Simulation summary

- Ta2SnS2Se4 [#156]: TPSS near-Fermi-level density of states (DOS, window half-width ≈ 0.2 eV) 0.538 states/eV per atom
- NbTiCSi [R3m]: DFT (r2SCAN) near-Fermi-level density of states (DOS, window half-width ≈ 0.2 eV) 0.581 states/eV per atom, avg. Fermi velocity vF 4.356 10⁵ m/s